Rh-Pt compound Rh₃Pt in P6₃/mmc, #194, V(Pt) (q = 0), 24-atom cell by HSE06 => D(E) averaged from about 0.4 eV below to about 0.4 eV above E_F 1.262 states/eV per atom
Ta-Nb-Mo compound TaNb₁₄Mo in P4/mmm, #123, V(Nb) (q = 0) (site 2 of 5), 32-atom cell by r²SCAN => D(E) averaged from about 0.4 eV below to about 0.4 eV above E_F 1.204 states/eV per atom
Mn-Fe-Al compound MnFe₆Al₅ in Cmmm, #65 by SCAN+rVV10 (remark: doubtful) => D(E) averaged from about 0.4 eV below to about 0.4 eV above E_F 0.782 states/eV per atom, spin polarization near E_F -35.15 %, largest single-site spin moment (m_max) 2.518 μ_B
ZrTi2Fe3 in P4/mmm by r²SCAN (remark: doubtful) => D(E) averaged from about 0.4 eV below to about 0.4 eV above E_F 0.346 states/eV per atom
strontium tin germanide (Sr₂SnGe₂) in P4/mbm, #127, Sn(Ge) (q = 0), 30-atom cell by HSE06 => D(E) averaged from about 0.4 eV below to about 0.4 eV above E_F 0.359 states/eV per atom
Ag-Al compound Ag₅Al₄ in I4/mmm, #139, Cᵢ (q = 0), 27-atom cell by HSE06 => D(E) averaged from about 0.4 eV below to about 0.4 eV above E_F 0.280 states/eV per atom
La-Cu-Zn compound La₃Cu₈Zn in P3m1, #156, V(La) (q = 0) (next to 12 Cu and 4 La), 36-atom cell by r2SCAN+SOC => D(E) averaged from about 0.4 eV below to about 0.4 eV above E_F 0.513 states/eV per atom
calcium silver germanide (CaAg₂Ge₂) in I4/mmm, #139, V(Ag) (q = 0), 25-atom cell by rSCAN => D(E) averaged from about 0.4 eV below to about 0.4 eV above E_F 0.349 states/eV per atom
tantalum niobium molybdenum carbide (TaNb₆MoC₄) in P3m1, #156 by SOGGA => D(E) averaged from about 0.4 eV below to about 0.4 eV above E_F 0.457 states/eV per atom
Sc-Ni-Sn compound ScNiSn in P6̄2m, #189, V(Ni) (q = 0) (next to 3 Sc and 6 Sn), 27-atom cell by r2SCAN+rVV10 => D(E) averaged from about 0.4 eV below to about 0.4 eV above E_F 0.425 states/eV per atom
Fe-Pt-Ni compound Fe₃Pt₂Ni₅ in P4/mmm, #123, Al(Ni) (site 2 of 3), 20% Al by HISS => D(E) averaged from about 0.4 eV below to about 0.4 eV above E_F 0.305 states/eV per atom, spin polarization near E_F -31.16 %, total spin magnetic moment of the cell 13.23 μ_B, largest single-site spin moment (m_max) 3.443 μ_B
Ta5GaB2 in Fmmm, neutral Ga-on-Ta antisite (14-fold site), 32-atom cell by vdW-DF-cx => D(E) averaged from about 0.4 eV below to about 0.4 eV above E_F 0.402 states/eV per atom
Sc2Co3Al in R-3m, Cd substituting for Al, 1 in 4 by AM05+SOC => D(E) averaged from about 0.4 eV below to about 0.4 eV above E_F 1.223 states/eV per atom
Ti₂AlC MAX phase, Ge(C), 1 in 8 by PBEsol => D(E) averaged from about 0.4 eV below to about 0.4 eV above E_F 0.431 states/eV per atom
lanthanum platinum silver germanide (La₂Pt₃AgGe₄) in C222, #21, Ga(Ge) (site 3 of 3), 1 in 12 by r2SCAN+SOC => D(E) averaged from about 0.4 eV below to about 0.4 eV above E_F 0.441 states/eV per atom
Pt-Zn-Sn compound Pt₂Zn₃Sn₂ in P6₃/mmc, #194 by r2SCAN+rVV10 => D(E) averaged from about 0.4 eV below to about 0.4 eV above E_F 0.256 states/eV per atom
vanadium gallium carbide (V₄GaC₃) in P6₃/mmc, #194, B(C) (site 1 of 2), 5.56% B by PBEsol => D(E) averaged from about 0.4 eV below to about 0.4 eV above E_F 0.400 states/eV per atom
L21 Co₂FeAl, Ge(Al), 1 in 8 by r2SCAN+rVV10 (remark: doubtful) => D(E) averaged from about 0.4 eV below to about 0.4 eV above E_F 0.290 states/eV per atom, spin polarization near E_F 23.59 %
Sc8FeCu2 in C2/m, neutral Sc interstitial, 33-atom cell by HSE06 => D(E) averaged from about 0.4 eV below to about 0.4 eV above E_F 0.466 states/eV per atom
TiPd2 in I4/mmm by r2SCAN+rVV10 => D(E) averaged from about 0.4 eV below to about 0.4 eV above E_F 0.590 states/eV per atom
PtPdAg14 in Amm2 by r2SCAN+SOC => D(E) averaged from about 0.4 eV below to about 0.4 eV above E_F 0.301 states/eV per atom
hafnium vanadium carbide (Hf₃VC₄) in Pm3̄m, #221, Ti(Hf), 1 in 12 by r2SCAN+SOC => D(E) averaged from about 0.4 eV below to about 0.4 eV above E_F 0.330 states/eV per atom
Rh-Pt compound Rh₃Pt₅ in C2, #5 by r²SCAN => D(E) averaged from about 0.4 eV below to about 0.4 eV above E_F 1.532 states/eV per atom
strontium nickel germanide (Sr₂NiGe₂) in C2/m, #12, V(Sr) (q = 0) (8-fold site), 30-atom cell by PBEsol => D(E) averaged from about 0.4 eV below to about 0.4 eV above E_F 0.649 states/eV per atom